Simulation summary

crystal, symmetry, case, functional, remark, result
GaInO₄Zn, P2/m, "gallium–oxygen divacancy (V_Ga–V_O), Ga and Zn ordered in rows, charge 0, spin 1/2, on the O site with 2 Ga and 2 Zn at a mean 1.99 Å, about C1 symmetry, nucleus: In with 6 O at 2.10 to 2.26 Å, 4.75 Å from the atom with the most spin", HSE06, the isotropic part lacks core polarization, "A_iso(¹¹⁵In) -13.0 MHz; axial component of the ¹¹⁵In hyperfine tensor, (A∥ − a_iso)/2 0.45 MHz"
low quartz (O₂Si), -, "silicon-site yttrium (Y_Si), net spin 1 μB at charge 0 and 0 μB at charge -1", r2SCAN, "it has rearranged away from the named sites; such barriers missed their lab check, and real ones can be far lower", "ΔE_b for h⁺ capture (Marcus), initial charge state -1 0.05 eV"